r2SCAN+rVV10 gives a Hf atom (in C12H30HfN3; bonded to 3 N, and to Si of the surface) of the adsorbed product of the step Si-H* + Hf(NEt2)4 → Si-Hf(NEt2)3* + HNEt2 on Si(100)-(2×1), with one H on each dimer atom (coverage 0.85 per nm²) (remark: the product may have lower forms) a r(Hf-N) of 2.01 angstrom, a d(Hf–Si_surf) of 2.83 angstrom and a height above the topmost non-hydrogen atom of the adsorbate-free surface of 2.9 angstrom.
BEEF-vdW on rescaled rev-vdW-DF2 geometries gives a substitutional Sb atom in the top layer of Mo(110) (remark: the same calculation in rev-vdW-DF2 missed its lab check on pure metals) a formation energy of substitutional Sb at the Mo site relative to SbH3(g) − 3/2 H2(g) and Mo(s) of -3.16 eV and an energy of segregation from the corresponding site 4.4 Å deep to this site (negative if favorable) of -2.58 eV.
r2SCAN+rVV10 gives HfO2:In (6.25 cat%) in the monoclinic P21/c phase with compensating V_O on 1.56% of sites (fully relaxed, single Hf30In2O63 SQS) an effective coordination number of In of 6.0, an average bond length of In of 2.168 angstrom, an effective coordination number of Hf of 6.7, an average bond length of Hf of 2.124 angstrom, an effective coordination number of O of 3.4 and an average bond length of O of 2.127 angstrom.
RPBE//r2SCAN+rVV10 predicts that the reaction O(surface) + 2 HCl(g) → 2 Cl(surface) + H2O(g) on clean rutile SnO2(110) surface after O → 2 Cl exchange at 3.1 O sites per nm² (lateral cell area of 1.29 nm²) (remark: not checked against measurements; sensitive to the slab's thickness) has an integral reaction energy at this coverage, averaged from zero coverage of -1.11 eV and a mean reaction energy between 2.3 nm⁻² and this coverage of -0.51 eV.
LAK on r2SCAN geometries predicts that an O atom (bonded to 1 In, 1 Ga and 1 Zn; 3.05 Å from the defect) at interstitial H (charge -1; as H on metal; nearest metals Zn at 1.6 Å, Zn at 1.7 Å, Ga at 2.5 Å, Ga at 2.8 Å and In at 3.5 Å) in amorphous InGaZnO4 (a-InGaZnO4) (remark: such values missed their lab check; a learned potential made the glass; usually not the lowest form at this charge; includes a lasting rearrangement of the glass) has an electric quadrupole coupling constant C_Q of the O-17 nucleus of 3.54 MHz.
r2SCAN+rVV10 predicts that an N atom (in H4NSi; bonded to 2 H and Si; accepting an H bond from O) of the adsorbed product of the step O-SiH2(NEt2)* + NH3 → O-SiH2(NH2)* + HNEt2 (earlier: SiH2(NEt2)2 binds at O-H and loses NEt2 as HNEt2) on α-cristobalite SiO2(101) surface with 4.9 single silanol groups per nm² (surface coverage 0.61 nm⁻²) (remark: the product may have lower forms) has a minimum N–H bond length of 1.01 angstrom, a d_max(N–H) of 1.02 angstrom, a r(N-Si) of 1.74 angstrom, a H···A contact length of the accepted hydrogen bond (D = O) of 1.78 angstrom and a height above the topmost non-hydrogen atom of the adsorbate-free surface of 1.3 angstrom.
a collision-limit estimate on ωB97M(2)//PBE0-D3(BJ) predicts that the gas-phase reaction ZnMe(NHiPr) → ZnMe + NHiPr (remark: not checked against measurements) has a log10 of an upper bound on the high-pressure rate constant in s⁻¹ at 200 °C of -19.1, a log10 of an upper bound on the high-pressure rate constant in s⁻¹ at 300 °C of -12.5 and a log10 of an upper bound on the high-pressure rate constant in s⁻¹ at 400 °C of -8.0.
optB88-vdW//r2SCAN+rVV10 predicts that dicarbonyl(cyclopentadienyl)cobalt adsorbed on a full inhibitor layer of bis(dimethylamino)dimethylsilane (bound by SiMe2(NMe2)2 → SiC6H17N2* + ½ H2; 1.9 per nm²) on pristine Ru(0001) (lateral cell area: 1.57 nm²) (remark: not checked against measurements; it binds more strongly between the inhibitors) has a ΔE_ads for the molecularly adsorbed state (negative = stable) of -0.66 eV.